When a Ga atom (bonded to 4 O; 3.90 Å from the defect) at interstitial H (charge +1; as a hydroxyl; nearest metals Ga at 2.5 Å, Ga at 2.6 Å, Ga at 2.8 Å, Ga at 2.9 Å and In at 3.1 Å) in amorphous InGaO_x (In/Ga = 1/2) is calculated with LAK on r2SCAN geometries (remark: such values missed their lab check; a learned potential made the glass; includes a lasting rearrangement of the glass), the ⁷¹Ga quadrupolar coupling constant C_Q is 18.7 MHz.
We ran HSE06 on r2SCAN geometries on a Ga atom (bonded to 4 O; 2.65 Å from the defect) at an O vacancy with one H 2.2 Å away (charge -1; as H on metal; the missing O was bonded to 2 Ga and 1 Zn; the metals nearest to the vacant site are Ga at 1.2 Å, Zn at 1.9 Å, Ga at 2.4 Å, Ga at 2.7 Å and Zn at 3.1 Å) in amorphous GaZnO_x (Ga/Zn = 2/1) (remark: such values missed their lab check; a learned potential made the glass; metals trap two of the electrons) and found that its ⁷¹Ga quadrupolar coupling constant C_Q is 19.7 MHz.
When a Ga atom (bonded to 5 O; 3.87 Å from the defect) at an O vacancy holding two H (charge 0; as two H on metals; the missing O was bonded to 1 In, 1 Ga and 2 Zn; nearest metals Zn at 1.9 Å, Zn at 2.0 Å, In at 2.2 Å, Ga at 2.3 Å and Ga at 3.6 Å) in amorphous 1:4:1 indium-gallium-zinc oxide is calculated with r²SCAN (remark: such values missed their lab check; a learned potential made the glass; includes a lasting rearrangement of the glass), the ⁷¹Ga quadrupolar coupling constant C_Q is 14.3 MHz and the ηQ is 0.78.
When a Ga atom (bonded to 4 O; 3.23 Å from the defect) at interstitial H (charge -1; as a hydroxyl; nearest metals Ga at 2.3 Å, Ga at 2.7 Å, Ga at 2.7 Å, Ga at 2.7 Å and In at 2.8 Å) in amorphous InGaO_x (In/Ga = 1/5) is calculated with r²SCAN (remark: such values missed their lab check; a learned potential made the glass; metals trap two of the electrons, and in HSE06 such forms are almost never as stable as charge +1; includes a lasting rearrangement of the glass), the ⁷¹Ga quadrupolar coupling constant C_Q is 14.2 MHz and the ηQ is 0.44.